* Fe4 N1 (Pm3̄m, #221), uniaxial strain ε = -0.5% along [001]: DFT-PBE (remark: doubtful) strain energy 0.360 meV atom⁻¹, tension-positive uniaxial stress -1.267 GPa
* 3R-MoSSe (R3m), -2% uniaxial strain along [11-20]: MACE-MPA-0+D3(BJ) (machine-learned potential) strain energy 5.647 meV atom⁻¹, tension-positive uniaxial stress -4.900 GPa
* Ge1 Si1 (Iba2, #45), under biaxial strain of +3.6% in the (001) plane, other dimensions fixed: Tersoff (force field) strain energy 28.24 meV atom⁻¹, avg. in-plane stress (+ = tension) 5.958 GPa
* InAlO3 (R3c), +3% biaxial strain in the (0001) plane: DFT-PBE strain energy 23.90 meV atom⁻¹, avg. in-plane stress (+ = tension) 11.91 GPa
* Ag1 Cu1 O6 Ta2 (R32, #155), uniaxial strain ε = -0.5% along [0001]: DFT-PBEsol strain energy 0.166 meV atom⁻¹, tension-positive uniaxial stress -0.807 GPa
* As1 Cl1 Ga1 Li1 (I2₁2₁2₁, #24), (010) biaxial strain, ε = +2%: DFT-PBEsol strain energy 2.163 meV atom⁻¹, avg. in-plane stress (+ = tension) 0.807 GPa
* WSeTe, sheet, +1% uniaxial strain along a shortest lattice vector, other dimensions held: DFT-PBEsol strain energy 1.124 meV atom⁻¹, σ2D (uniaxial, tensile positive) 1.083 N/m
* Mg5 O7 Zn2 (I4/mmm, #139), uniaxial strain ε = +1.2% along [001]: SevenNet-l3i5 (machine-learned potential) strain energy 0.789 meV atom⁻¹, tension-positive uniaxial stress 2.111 GPa
* Mn1 Na1 O2 (P1̄, #2), uniaxially strained by +1% along [001], zero transverse strain: vdW-DF (remark: doubtful: it includes the strain energy of another functional's geometry) strain energy -1.627 meV atom⁻¹
* Cd3 Se2 Te2 Zn1 (P3m1, #156), uniaxial strain ε = -4.5% along [0001]: DFT-PBE strain energy 11.21 meV atom⁻¹, tension-positive uniaxial stress -2.440 GPa
* As1 Cl1 Ta1, freestanding sheet, uniaxial ε = +1.6% along the shortest lattice translation: PET-MAD-S 1.6 (machine-learned potential) strain energy 1.134 meV atom⁻¹, σ2D (uniaxial, tensile positive) 0.703 N/m
* hexagonal diamond Si (P63/mmc), +1% uniaxial strain along [1-100], other dimensions held: DFT-PBEsol strain energy 1.098 meV atom⁻¹, tension-positive uniaxial stress 1.824 GPa
* Cd2 S1 Se3 Sn2 (R3m, #160), (101̄0) biaxial strain, ε = +1%: PET-MAD-S 1.6 (machine-learned potential) strain energy 1.475 meV atom⁻¹, avg. in-plane stress (+ = tension) 0.910 GPa
* Al1 F4 Tl1 (I4/mcm, #140), under biaxial strain of +1.5% in the (110) plane, other dimensions fixed: DFT-PBEsol strain energy 2.265 meV atom⁻¹, avg. in-plane stress (+ = tension) 1.879 GPa
* wurtzite AlN (P6₃mc, #186), (101̄0) biaxial strain, ε = -0.8%: CHGNet 0.3.0+D3(BJ) (machine-learned potential) strain energy 1.086 meV atom⁻¹, avg. in-plane stress (+ = tension) -1.954 GPa
* Hf2 Mg1 O5 (Cmcm, #63), uniaxial strain ε = -2.4% along [010]: DFT-r2SCAN strain energy 5.266 meV atom⁻¹, tension-positive uniaxial stress -5.171 GPa
* Al1 Ga1 O3 (R32, #155), uniaxial strain ε = +3.6% along [0001]: DFT-PBE strain energy 12.15 meV atom⁻¹, tension-positive uniaxial stress 11.82 GPa
* Si2 Sr1 (P4₁32, #213), (111) biaxial strain, ε = -4.5%: PET-OMat-S (machine-learned potential) strain energy 39.14 meV atom⁻¹, avg. in-plane stress (+ = tension) -5.817 GPa
* As7 Ga5 In2 (R3m, #160), (0001) biaxial strain, ε = -1%: PET-OMAD-S (machine-learned potential) strain energy 2.104 meV atom⁻¹, avg. in-plane stress (+ = tension) -1.359 GPa
* C, freestanding sheet, under an in-plane biaxial strain of -3%: DFT-PBE strain energy 66.05 meV atom⁻¹, mean in-plane stress (σxx + σyy)/2 (negative in compression) -14.30 N/m
* MgCd3O4 (P3m1), +1% uniaxial strain along [0001]: DFT (LDA) strain energy 0.355 meV atom⁻¹, tension-positive uniaxial stress 0.816 GPa
* wurtzite GaN (P6₃mc, #186), (112̄0) biaxial strain, ε = -1.5%: DFT-PBE strain energy 6.938 meV atom⁻¹, avg. in-plane stress (+ = tension) -5.435 GPa
* rock-salt BaTe (Fm-3m), -4.5% uniaxial strain along [111], other dimensions held: DFT-PBEsol strain energy 12.74 meV atom⁻¹, tension-positive uniaxial stress -2.158 GPa
* C2 Hf1 Si1 (P6₃mc, #186), uniaxially strained by +3% along [112̄0], zero transverse strain: DFT-PBEsol strain energy 9.743 meV atom⁻¹, tension-positive uniaxial stress 7.918 GPa
* Ag1 Au1 Ni2 (Pmm2, #25), uniaxially strained by -3% along [100], zero transverse strain: MACE-MPA-0 (machine-learned potential) strain energy 9.798 meV atom⁻¹, tension-positive uniaxial stress -7.682 GPa
* MgZn3O4 (Pmm2), -1.5% biaxial strain in the (001) plane: BLYP+D3 strain energy 1.056 meV atom⁻¹, avg. in-plane stress (+ = tension) -0.974 GPa
* Hf1 S1 Se1 (P3m1, #156), uniaxial strain ε = -1.5% along [11̄00]: DFT (LDA) strain energy 2.344 meV atom⁻¹, tension-positive uniaxial stress -2.018 GPa
* Ge5 Si3 (P3m1, #156), uniaxial strain ε = -1.2% along [0001]: GFN1-xTB (tight binding) strain energy 1.300 meV atom⁻¹, tension-positive uniaxial stress -1.484 GPa
* Pb2ZrTiO6 (R3m), +1% biaxial strain in the (0001) plane: MACE-MPA-0+D3(BJ) (machine-learned potential) strain energy 2.328 meV atom⁻¹, avg. in-plane stress (+ = tension) 2.696 GPa
* Ir2 Pd3 (Immm, #71), shear strain of +2.4% between the [001] and [100] directions: MACE-MPA-0 (machine-learned potential) strain energy 1.508 meV atom⁻¹, shear stress τ 1.360 GPa
* Nb1 O4 Ru1 (Cmmm, #65), (001) biaxial strain, ε = -2.4%: MACE-MPA-0 (machine-learned potential) strain energy 10.44 meV atom⁻¹, avg. in-plane stress (+ = tension) -6.174 GPa
* Se1 Te1 Zn2 (R3m, #160), (0001) biaxial strain, ε = -2.4%: PET-MAD-S 1.6 (machine-learned potential) strain energy 10.37 meV atom⁻¹, avg. in-plane stress (+ = tension) -2.829 GPa